First-principles data

| compound | space group | expt. | method | result |
|---|---|---|---|---|
| I5 Te8 Y7 | Cm | - | r2SCAN+rVV10 | atomic volume 40.2 Å³/atom |
| I6 Mg1 Zr2 | P-3m1 | - | r2SCAN+rVV10 | atomic volume 31.7 Å³/atom |
| Cs2TiF6 (cesium hexafluorotitanate(IV)) | P-3m1 | density 4.1 g/cm³ | HSEsol | calculated E_g^dir 7.38 eV; density 4.35 g/cm³; signed distance to the hull of all other phases (positive above) -46 meV per atom |
| Co2 Cs1 In9 | P6/mmm | - | r2SCAN meta-GGA | shear modulus 35.5 GPa; elastic modulus 88 GPa |
| LiV(PO4)F | P-1 | - | r2SCAN+U | calculated band gap after complete Li removal 1.26 eV |
| La2Cr2O5 | P42/m | - | r2SCAN+U | magnetic moment per atom 0.00 μB/atom |
| Al2 La1 Nb1 O9 Sr2 | P-3m1 | - | r2SCAN meta-GGA | magnetic moment per atom 0.00 μB/atom |
| As1 Ca1 Pt1 | I4_1md | - | r2SCAN meta-GGA | atomic volume 21.4 Å³/atom |
| Ca1 Mg1 N4 Zr2 | R-3m | - | HSE06 hybrid DFT | bulk modulus K at the HSE06 level 185 GPa; G_HSE06 133 GPa; HSE06 Young's modulus 322 GPa |
| Ca2 I1 P1 | R-3m | - | r2SCAN meta-GGA | E_form -1.64 eV/atom |
| Fe2 Li2 Mo1 O5 | P-1 | - | r2SCAN+U | calculated E_g^dir 1.02 eV |
| Cu1 F6 Pb2 | P2_1 | - | r2SCAN meta-GGA | calculated bandgap energy 2.24 eV |
| Co1 F1 I5 Zr1 | P1 | - | r2SCAN+U | largest local moment 2.59 μ_B; saturation magnetic polarisation J_s 0.00 T; energy by which FM order is favored over the best competing order -1 meV per magnetic atom |
| Co1 Ga1 Zr1 | Pnma | - | DFT (PBE) | shear modulus 38.1 GPa; elastic modulus 105 GPa |
| CsScSiO4 | F-43m | - | r2SCAN meta-GGA | electronic dielectric permittivity ε_el (r2SCAN meta-GGA) 2.57 |
| CsTeSe3 | P21/c | - | r2SCAN+rVV10 | E_form -0.57 eV/atom |